Nb3TeI7 (No. 156), 2D sheet, layer count 2 | TM (remark: doubtful) | ionization potential: 4.25 eV
Cd4ZnS3Se2 (Cm), (010) surface, 6.2 Å film | HSE03 | ionization potential: 6.24 eV
YAP (yttrium orthoaluminate), (0 0 1) slab, 5.2 Å thick layer | HSE12 | ionization potential: 6.92 eV
Bi2CaS4 (No. 166), 2D sheet, layer count 2 | vdW-DF2 | ionization potential: 6.66 eV
GaZnAgSe3 (No. 8), (0 1 0) slab, 10.0 Å thick layer | r2SCAN meta-GGA | ionization potential: 5.78 eV
Si2GeSn (Fmm2), (100) surface, 12.1 Å film, hydrogen-capped | HSE06 hybrid DFT | ionization potential: 4.75 eV
HfK2H6 (No. 189), (10-10) slab, 21.7 Å thick layer | revTPSS | ionization potential: 4.16 eV
Fe2GeO5 (No. 63), (0 0 1) slab, 14.2 Å thick layer | HSE12s | ionization potential: 8.62 eV